DFT results

Task: estimate the r2SCAN+rVV10 result for Nb8Fe in Fmmm, #69.
Answer: average volume per atom 17.0 Å³ per atom

Q: What does TASK give for a (001)-oriented surface of barium hexafluorostannate (BaSnF6) in Fm-3m, #225 (9.1 Å film)?
A: The EA is 1.41 eV.